DFT results

crystal; symmetry; case; functional; remark; result
single tin adatom at a close-packed step of Ag(100); -; -; r2SCAN+rVV10; -; energy at the step's foot relative to the terrace -0.292 eV
epitaxial Al0.25Ga0.75N constrained to the in-plane lattice of its GaN(0001) substrate; -; "N atom (bonded to 3 Ga at 1.91 to 1.97 Å and 1 Al at 1.93 Å; 2.3 Å from the defect's centre; 1.6 Å into the Al0.25Ga0.75N from the interface at the N face (000-1) of GaN) at interstitial H (charge -1; 0.3 Å into the Al0.25Ga0.75N from the interface at the N face (000-1) of GaN) in a stack"; HSE06 ΔSCF; "atoms' shifts narrowly missed their lab check; one small model of the interface; the alloy is an ordered stand-in"; core-level N 1s binding-energy shift (relative to the same atom without the defect) -0.80 eV
cubic BN; F-43m; Ge interstitial defect, ground-state configuration along the migration path; DFT (r2SCAN); not checked against measurements; relaxation volume (charge 0) 21.4 Å³
Si-I; -; Li interstitial defect adjacent to Au at a substitutional site, global-minimum configuration found for each charge state; DD-r2SCAN; the spin is unsure; "lowest principal value of the elastic dipole (positive if it expands the crystal) (charge 0) 2.8 eV; middle principal value of the elastic dipole (positive if it expands the crystal) (charge 0) 2.8 eV; highest principal value of the elastic dipole (positive if it expands the crystal) (charge 0) 10.9 eV"
cubic Rh; Fm-3m; cleavage through a sheet of Cr on Rh sites in the (111) plane, Γ_Cr = 4.0 nm⁻² (1 per 4 primitive 2D cells), cell charge q = 0, cleaved between atomic planes spaced by 2.19 Å; RPBE on rescaled r2SCAN geometries; the same calculation in r2SCAN missed its lab check; "change in the relaxed work of separation per Cr atom (its segregation energy from the crystal to the new surface, negative if it embrittles) 0.25 eV; relative change in the relaxed work of separation (from the pure crystal's) 4.2 %"
cubic BAs; F-43m; Si interstitial defect, electrically neutral, 1x10^20 defects/cc; r2SCAN + T-matrix and Boltzmann transport; "this method missed its lab check; its structure depends on the supercell's size"; "lattice thermal conductivity at 200 K 106 W/(m K); lattice thermal conductivity at 400 K 78.9 W/(m K); lattice thermal conductivity at 600 K 66.8 W/(m K)"
w-AlN; -; N vacancy adjacent to Zr replacing Al, charge 0, spin 1, about Cs symmetry, nucleus: Al with 3 N at 1.90 to 1.92 Å, 2.93 Å from the atom with the most spin, mean of 2 alike; PBEsol on HSE06 geometries; the isotropic part lacks core polarization; "isotropic ²⁷Al hyperfine coupling a 84.0 MHz; axial ²⁷Al hyperfine coupling b (A∥ = a + 2b) 7.11 MHz"
N on O's site near the interface of amorphous Al2O3 on amorphous InGaZn4O7; -; 6.4 Å into the amorphous InGaZn4O7 from interface 1, at a site bonded to 1 Ga + 1 In + 2 Zn; HISS; "one site in one model; a metastable level in HSE06; a nearby site is lower; a lower state of another sort isn't counted; includes a wider rearrangement of the stack; not converged with the cell's size; the same calculation in HSE06 missed its lab check"; "transition level above valence band of amorphous InGaZn4O7 (+5/+4) 1.97 eV; transition level above valence band of amorphous InGaZn4O7 (+5/+3) 1.81 eV"
amorphous InGaZnO4 (cooled at 3 K/ps); -; "O atom (neighbours Ga at 1.88 Å (which has 4 O), Ga at 1.88 Å (5 O), In at 2.07 Å (5 O); 3.93 Å from the defect) at an O vacancy (charge 0; the missing O was bonded to 2 In, 1 Ga and 1 Zn; nearest metals Zn at 1.5 Å, In at 1.9 Å, Ga at 2.1 Å, In at 3.0 Å and Ga at 3.6 Å), 1 eV broadening, energy scale calibrated to ZnO's measured peak"; r2SCAN with half a core hole; "not checked against measurements; a learned potential made the glass; includes a lasting rearrangement of the glass"; "peak cross-section of the O K-edge absorption (1st of 2 peaks) 1.55 Mb; peak cross-section of the O K-edge absorption (2nd of 2 peaks) 0.41 Mb"
gas-phase dissociative ionization e⁻ + MgCl(NEtMe) → Mg(NEtMe)⁺ (rearranged) + Cl + 2 e⁻; -; -; ωB97M-V//ωB97X-D3(BJ); not checked against measurements; thermochemical threshold energy at 0 K 11.49 eV
hexagonal Pd2Si; P-62m; free-standing 1.68 nm thick (10-10) film, 21 atomic planes, both surfaces ending in Pd 0.34 Å above the adjacent Si plane as cut; DFT (r2SCAN); -; density of states at the Fermi level 0.201 states/(eV atom)
reaction intermediate for aqueous wet-etch cleavage of the In-P bond in In(OH)2(H2O)-PH2, a cluster representing InP, by acid hydrolysis with H3O⁺; -; "6 further explicit waters, etchant at 1 mol/L, hydrolysis; at this point: with the bond whole and no new group other than water on the metal"; ωB97M-V/SMD//B3LYP-D4; -; "In-P Wiberg bond order (bond to the leaving group) 0.48; intrinsic atomic orbital charge on the central In 1.47 e; intrinsic atomic orbital charge on the leaving P 0.21 e"
HfZrO4; Pc; Ti replacing Hf adjacent to N replacing O, polar orthorhombic phase, Hf and Zr in alternate (001) planes, charge +1, on the O site with 2 Hf at 2.04 to 2.14 Å and 1 Zr at 2.17 Å, atom: N with 1 O at 1.51 Å, 1 Ti at 2.09 Å, 1 Hf at 2.18 Å and 1 Zr at 2.32 Å, part of the defect; r2SCAN ΔSCF; such values missed their lab check; "core-level N 1s binding-energy shift (relative to N on O's site at charge -1) 2.75 eV; initial-state part of the N 1s shift (relative to N on O's site at charge -1) 2.63 eV; final-state (screening) part of the N 1s shift (relative to N on O's site at charge -1) 0.12 eV"
atomic carbon on the aluminum/cobalt-terminated CoAl(110) surface precovered with iodine at 3.3 atoms/nm²; -; surface cell area 0.91 nm²; rev-vdW-DF2; -; "shortest bond from adsorbate C to surface Co 1.74 Å; shortest bond from adsorbate C to surface Al 2.03 Å"
TiF4 adsorbed on Al-terminated γ-TiAl(110) precovered with 17.5 F per nm²; -; surface cell area 1.37 nm²; r2SCAN+rVV10//rev-vdW-DF2; "the same calculation in rev-vdW-DF2 missed its lab check on clean surfaces; the surface itself rearranges; the layer rearranges into a lower form than its reference; an adsorbed state may be short-lived; the layer has a lower arrangement that the search missed; the search may have missed a lower arrangement of the layer; may include a further rebuilding of the surface; the slab's lower magnetic state isn't used"; adsorption energy (negative if bound) -0.44 eV
antipolar orthorhombic (Pbca) HfO2 with Sr on 3.12% of the cation sites and Nb on 6.25% of the cation sites; -; stress-free, one quasi-random Hf29Nb2SrO64 cell; DFT (PBEsol); not checked against measurements; "shortest edge of the pseudocubic cell 4.999 Å; middle edge of the pseudocubic cell 5.057 Å; longest edge of the pseudocubic cell 5.225 Å"